| compound | case | functional | remark | result |
|---|---|---|---|---|
| O-covered Ir(111) (0.25 ML, fcc sites, 2×2) | C atom (in C2H5Zn; bonded to 3 H and C) of reacted ZnEt2 (split into C2H5Zn (on Ir) and C2H5 (on Ir)), areal coverage of 0.98 per square nanometer | PBEsol ΔSCF on r²SCAN+rVV10 geometries | its lab check passed, but had no case like this; other products may be lower | C 1s core-level binding energy (CLBE, Fermi-level reference, aligned to one measured peak) 283.66 eV |
| V_As near the interface of Al2O3 with cation-terminated In0.5Ga0.5As(001) | 1.9 Å in from the Al2O3-covered, cation-terminated bottom (001) surface of In0.5Ga0.5As, interface 2, site coordinated to 2 Ga and 2 In | HSE06 | one site in one model | net spin moment, q = -1 0.00 μ_B; smallest Ga-In spacing across the vacancy for defect charge -1 2.70 Å |
| amorphous SiO2 | reaction Si-O + H2 → Si-H + H-O of one molecule with one Si-O bond, at one 1.63 Å bond picked as typical, with the attacked Si bonded to 4 O, and the leaving O to 2 Si at an angle of 142° to the bond, in the product | r²SCAN+rVV10 | a learned potential made the glass | distance between the attacked Si and the leaving O 2.73 Å; Si···H separation of the attacked centre and the guest molecule's attacking atom 1.46 Å; attacking hydrogen–transferred hydrogen separation 3.13 Å; distance between the leaving O and the transferred H 0.97 Å |
| zinc at the coincidence-lattice interface of rhodium (111) with the (0001) face of β-phase Si3N4 | one impurity atom per 1.56 nm², near-coincidence match of 25:3 surface cells, in-plane rotation 30°, misfit accommodated by straining Si3N4 2% and 2% | r2SCAN | not checked against measurements; an idealized interface, with no sites tried inside the Si3N4; the host has moments that may be an artifact; includes a transfer of charge that parted faces wouldn't have | free-surface segregation energy of a substitutional solute in bulk rhodium, segregated to the Si3N4 fracture surface (negative if bound) 0.42 eV |
| amorphous In-Ga-Zn oxide (In:Ga:Zn = 1:4:1) | O atom (bonded to 2 In and 1 Ga; 2.62 Å from the defect) at an O vacancy holding one H (charge -1; as H on metal; the missing O was bonded to 1 In and 2 Ga; nearest metals Ga at 1.4 Å, In at 1.9 Å, Ga at 2.1 Å, In at 3.4 Å and Ga at 3.5 Å) | r2SCAN | not checked against measurements; a learned potential made the glass; metals trap two of the electrons, and in HSE06 such forms are almost never as stable as charge +1; without the cell's charged background, about 0.2 eV higher per unit of positive charge; with the core hole its sign may differ | initial-state O 1s core-level binding energy shift relative to the O average in the defect-free film -0.54 eV; initial-state O 1s core-level shift (CLS) from the same atom's binding energy in the pristine structure -0.21 eV |
| the reaction CH2CC* → CHCC* + H* on Sc/Si-terminated ScSi(010) (axes c < a < b) | - | RPBE//rev-vdW-DF2 | - | ETS − EIS, with the adsorbed reactant as initial state 1.36 eV |
| attack of aqueous HF, accompanied by HCl, that breaks the Si–Si bond of the Si cluster model Si(SiH3)F2-SiH3 | 1 M pre-complexed etchant, +3 explicit H2O, associative route | ωB97M-V/SMD//B3LYP-D4 | this method missed its lab check | ΔG‡ component at 25 °C from the electronic energy in vacuum 140.2 kJ/mol; solvation part of ΔG_act (continuum model, T = 25 °C) -103.4 kJ/mol; ΔZPE‡ at 25 °C 14.4 kJ/mol; thermal enthalpy contribution to ΔG‡ at 25 °C 0.7 kJ/mol; entropic component of the activation free energy (−TΔS, 25 °C) 53.0 kJ/mol |
| dissociation of adsorbed CH3CHCH into adsorbed CH2CHCH and H on the Ni/Si-terminated NiSi(111) surface | - | RPBE//rev-vdW-DF2 | - | ETS − EIS, with the adsorbed reactant as initial state 1.65 eV |
| amorphous In-Ga-Zn-O (In:Ga:Zn = 2:3:1) | Ga atom (bonded to 5 O at 1.90 to 2.02 Å), defect-free, melt-quenched sample 2 | HSE06 on r²SCAN geometries | such values missed their lab check; a learned potential made the glass | nuclear quadrupole coupling constant C_Q of ⁷¹Ga 16.4 MHz |
| the gas-phase protolysis WF6 + HI → WF5I + HF | - | ωB97X-D3(BJ) | - | reaction entropy ΔSr (298 K, 1 bar) 12.3 J/(mol K); ΔZPE_rxn 5.1 kJ/mol |
| CCHC* on Rh(211) | - | rev-vdW-DF2 | this method missed its lab check | formation energy (reference species: CH4(g), H2(g)) 3.31 eV |
| isolated slab with 5 metal-atom layers built from bulk ferroelectric Pca21 HfO2 in the (010) orientation | uncapped clean surfaces, c-axis polar | PBEsol on r²SCAN+rVV10 geometries | not checked against measurements; it may have no barrier to the lower form; only metastable | surface energy γ (mean of both faces) 2.00 J/m2; excess energy over the monoclinic bulk crystal (space group P21/c) 717.4 meV per cation; magnitude of the vacuum potential step across the slab 0.02 eV |
| pseudomorphic Ag on W(100) | - | PBEsol | the same calculation in r2SCAN+rVV10 missed its lab check on wetting | film growth energy per atom for ML 1 with unstrained bulk metal as the reference (negative sign = wetting) -0.57 eV; energy cost per atom of growing monolayer 2 from strain-free bulk metal -0.06 eV; energy cost per atom of growing monolayer 3 from strain-free bulk metal 0.02 eV; Δγ for the first monolayer, bulk-metal reference -0.91 J/m2; energy released per atom on forming the first monolayer from free gas-phase atoms (positive if exothermic) 3.66 eV; burial energy per atom of the first monolayer, below the substrate's top layer 3.19 eV |
| N2H4 adsorbed on Pt(111) | - | optB88-vdW//rev-vdW-DF2 | the same calculation in rev-vdW-DF2 missed its lab check on binding energies | Gibbs adsorption energy within the harmonic approximation at 200 °C and 10 Pa -0.29 eV; Gibbs adsorption energy within the harmonic approximation at 300 °C and 10 Pa -0.05 eV; Gibbs adsorption energy within the harmonic approximation at 400 °C and 10 Pa 0.19 eV |
| the aqueous cleavage of the Si-O bond of SiF3-OSi(OH)F2 (a cluster model of SiO2) by HF2⁻ | 3 further explicit waters, etchant at 1 mol/L, associative path | LC-ωPBE-D3(BJ)/SMD//B3LYP-D4 | this method missed its lab check | reactant-complex free energy at 25 °C, referenced to the free reactants 17.4 kJ/mol; Gibbs activation energy ΔG‡ of TS1 measured from the separate reactants (2 H transfers with formation of the Si-F bond, 25 °C) 17.4 kJ/mol; free energy of intermediate 1 (adduct) at 25 °C with respect to the separated reactants -35.7 kJ/mol; ΔG_TS2 (Si-F bond forming + H transfer, T = 25 °C, relative to the free reactants) -15.5 kJ/mol; ΔG(IM2) relative to isolated reactants (adduct, T = 25 °C) -43.3 kJ/mol; Gibbs energy ΔG at 25 °C of transition state 3 (silicon–oxygen bond cleavage accompanied by hydrogen transfer) referenced to infinitely separated reactants -37.7 kJ/mol |
| a-Si3N4 surface bearing 4.3 NH2 groups and 4.3 NH groups per nm² | reaction [C11H19O2]* + MoO2Cl2 → Cl* + [C11H19O2]MoO2Cl at a full inhibitor layer of 2,2,6,6-tetramethyl-3,5-heptanedione (enol) (bound by Hthd + NH2* → C11H19O2* + NH3; 1.7 per nm²), A = 1.16 nm², P = 10 Pa | transition-state theory on rev-vdW-DF2//r²SCAN+rVV10 | not checked against measurements; from a constrained structure, not a true saddle; its edge-sharing tetrahedra may be unusually reactive; one patch of a glass that a learned potential made; the final products' energy is unknown; the slab has a lower form; with estimated vibrations | base-10 logarithm of the per-site net rate in s⁻¹ at 250 °C, assuming no competing reactions -30.5; base-10 logarithm of the per-site net rate in s⁻¹ at 400 °C, assuming no competing reactions -23.8; base-10 logarithm of the per-site net rate in s⁻¹ at 550 °C, assuming no competing reactions -19.4 |